Simulation summary

| Compound | System | Method | Remark | Result |
|---|---|---|---|---|
| the reaction MoO2F2* → MoO2F* + F* on Mo(110) precovered with 10.7 NH per nm² | 1.12 nm² cell | harmonic transition-state theory on rev-vdW-DF2 | this method missed its lab check on clean surfaces' barriers; the barrier may be too high, as the path starts above the reactants' lowest state; the layer rearranges into a higher form than its reference, and a lower one may exist; may be too fast, as any rise to the separated fragments isn't counted | log10 of the reactive sticking coefficient at 300 °C, neglecting site blocking by the layer 0.0 |
| bare Co(0001) surface | C atom (bonded to H and 2 C, and to 2 Co of the surface) of intact adsorbed CoCp2, coverage 1.19 × 10¹⁴ cm⁻² | PBEsol ΔSCF on r2SCAN+rVV10 geometries | its lab check passed, but had no case like this; partly dissociated, with a bond stretched by over 18%; at best metastable, as a reacted form is lower | C 1s core-level binding energy (CLBE, Fermi-level reference, aligned to one measured peak) 284.64 eV |
| reaction Ti(cyclo[CCHCHCHCH])* → Ti* + cyclo[CCHCHCHCH]* on Al-terminated γ-TiAl(110) precovered with 15.3 Al per nm² | lateral cell area: 1.37 nm² | RPBE//rev-vdW-DF2 | this method puts whole depositions too far uphill; the surface itself rearranges; the layer rearranges into a higher form than its reference, and a lower one may exist | Δ_rE for separately adsorbed species 1.89 eV |
| (101)-oriented alpha-cristobalite SiO2 with 4.9 Q3 Si-OH surface sites per nm² | band of the O-H stretch of weakly hydrogen-bonded OH bonded to Si (the lower in wavenumber of 2 such; 2 modes per cell) at the reacting site before the step Ru(chd)(CO)3 → Ru(chd)(CO)2* + CO (chd = 1,3-cyclohexadiene), A_cell = 1.6 nm² | rev-vdW-DF2 | such values missed their lab check in r2SCAN+rVV10 | intensity-weighted band center in the harmonic approximation 3539 cm^-1 |
| β-Si3N4(10-10) functionalized with NH2 at 4.5/nm² and NH at 4.5/nm² | band of the wag of NH2 bonded to Si (mixed with the motion of the slab's own bonds; 6 modes per cell), A_cell = 1.3 nm² | HSE06-D3(BJ) | such values missed their lab check in r2SCAN+rVV10; less sure, as it couples to atoms that were held | intensity-weighted band center in the harmonic approximation 713 cm^-1 |
| zb-ZnO:Ca with Ca on 16.7% of cation sites | 0 GPa, Zn40Ca8O48 quasirandom supercell, single configuration | r2SCAN+rVV10 | - | average volume per cation 24.88 Å³ |
| Ga2O3 in the amorphous state | Ga atom (bonded to 5 O; 3.41 Å from the defect) at interstitial H (charge -1; as a hydroxyl; nearest metals Ga at 2.4 Å, Ga at 2.5 Å, Ga at 2.6 Å, Ga at 2.6 Å and Ga at 2.9 Å) | r2SCAN | not checked against measurements; a learned potential made the glass; metals trap two of the electrons; includes a lasting rearrangement of the glass; without the cell's charged background, about 0.2 eV higher per unit of positive charge; with the core hole its sign may differ | initial-state Ga 1s core-level binding energy shift relative to the Ga average in the defect-free film 0.18 eV; Ga 1s BE shift (initial state only, same atom, defective minus pristine) 0.11 eV |
| Si/Sn co-substituted Pca2₁ ZrO2 (Si on 3.12% of cation sites, Sn on 3.12% of cation sites) | 0 GPa, Zr30SiSnO64 quasirandom supercell, single configuration | LDA | not checked against measurements | calculated band-gap energy (counting any defect levels) 3.60 eV |
| amorphous-phase Mo45N30O25 | generated by melt quenching | LDA on PBEsol geometries | a learned potential made the glass | D(E_F) 0.42 states/(eV atom) |
| polar orthorhombic (Pca21) HfO2 with La on 12.5% of the cation sites and compensating vacancies on 3.12% of the O sites, with the dopants filling adjacent cation planes in turn, normal to the polar phase's c axis | stress-free, Hf28La4O62 cell | LDA | the polar phase is strongly distorted | direction-averaged clamped-strain static permittivity 23.0; ε_a at fixed strain (static, long axis) 22.2; clamped static relative permittivity along b 23.9; static dielectric constant along the polar c axis at fixed strain 22.9 |
| β-ZrF4(100) slab | reaction Zr* + 4 F* + iPrOH(g) → Zr vacancy + ZrF3(OiPr)(g) + HF(g) at a top Zr atom (originally bonded to 6 F), A = 1.54 nm² per surface cell | ωB97M-V//r2SCAN+rVV10 | r2SCAN+rVV10 missed its lab check on which materials etch | energy change of the overall reaction per etched atom 3.82 eV |
| H elimination from adsorbed Pt(CH2CHCH2)2 to adsorbed Pt(CH2CHCH2)(CH2CHCH) on Si-terminated PtSi(011) (lattice axes b < a < c) carrying 15.8 preadsorbed Si/nm² | lateral cell area: 1.58 nm² | rev-vdW-DF2 | this method missed its lab check on clean surfaces' barriers; the surface itself rearranges; the layer rearranges into a higher form than its reference, and a lower one may exist; the search may have missed a lower arrangement of the layer | activation energy (E_a) relative to the adsorbed reactant state 1.43 eV; E_TS − E(gas-phase reactant) -1.52 eV |